{"compound": "TiRhPdZn", "space_group": "I-4m2", "method": "r²SCAN", "wavelength of the reflectance dip [nm]": 480, "minimum reflectance of the dip [%]": 50}
{"compound": "HfPdPt6", "space_group": "P4/mmm", "method": "r²SCAN", "wavelength of the reflectance dip [nm]": 630, "minimum reflectance of the dip [%]": 54}
{"compound": "MnCuAl", "space_group": "P4/nmm", "method": "r²SCAN", "wavelength of the reflectance dip [nm]": 740, "minimum reflectance of the dip [%]": 54}
{"compound": "ThPaNi2As2", "space_group": "P-3m1", "method": "r²SCAN", "wavelength of the reflectance dip [nm]": 630, "minimum reflectance of the dip [%]": 45}
{"compound": "FeAgZn2", "space_group": "P4/mmm", "method": "r²SCAN", "wavelength of the reflectance dip [nm]": 390, "minimum reflectance of the dip [%]": 45}
{"compound": "Ba4TeSeI2", "space_group": "P2/m", "method": "r2SCAN+rVV10", "wavelength of the reflectance dip [nm]": 610, "minimum reflectance of the dip [%]": 2}
{"compound": "TbRuB2", "space_group": "Pnma", "method": "r²SCAN", "wavelength of the reflectance dip [nm]": 450, "minimum reflectance of the dip [%]": 42}
{"compound": "Cu3Au-type HfIr3", "method": "r²SCAN", "wavelength of the reflectance dip [nm]": 450, "minimum reflectance of the dip [%]": 43}
{"compound": "CoCu2Al3", "space_group": "P4/mmm", "method": "r²SCAN", "wavelength of the reflectance dip [nm]": 410, "minimum reflectance of the dip [%]": 52}
{"compound": "MgTaCo2", "space_group": "P4/mmm", "method": "r²SCAN", "wavelength of the reflectance dip [nm]": 460, "minimum reflectance of the dip [%]": 45}
{"compound": "Hf4Ga2CN", "space_group": "P-3m1", "method": "r²SCAN", "wavelength of the reflectance dip [nm]": 480, "minimum reflectance of the dip [%]": 49}
{"compound": "Ti3NiIr2ZnAl2", "space_group": "Amm2", "method": "r²SCAN", "wavelength of the reflectance dip [nm]": 400, "minimum reflectance of the dip [%]": 49}
{"compound": "Ru2TiGe", "space_group": "P4/mmm", "method": "r²SCAN", "wavelength of the reflectance dip [nm]": 390, "minimum reflectance of the dip [%]": 53}
{"compound": "Y3MgRh4", "space_group": "R-3m", "method": "r²SCAN", "wavelength of the reflectance dip [nm]": 400, "minimum reflectance of the dip [%]": 36}
{"compound": "MgAu2Sb", "space_group": "P4/mmm", "method": "r²SCAN", "wavelength of the reflectance dip [nm]": 700, "minimum reflectance of the dip [%]": 57}
{"compound": "TaIrAu", "space_group": "Imm2", "method": "r²SCAN", "wavelength of the reflectance dip [nm]": 660, "minimum reflectance of the dip [%]": 47}